First-principles data

r²SCAN+rVV10 run on a-Al₂O₃ (7.2 OH/nm²), reaction O-[C6H12BO2]* + MoCl5 → O-MoCl4* + [C6H12BO2]Cl at a full inhibitor layer of pinacolborane (bound by HBpin + H* → BC6H12O2* + H2; 2.7 per nm²), 1.11 nm² cell (remark: one patch of a glass that a learned potential made; the slab has a lower form) finished: Bader charge of the reacting B atom at the transition state = 2.31 e, Bader charge of the reacting Mo atom at the transition state = 2.19 e